Simulation summary

* Sn2GeSeTe2 (space group P3m1), (11-20) facet, 6.4 Å thick film: DFT (LDA) E_vac − E_CBM 4.22 eV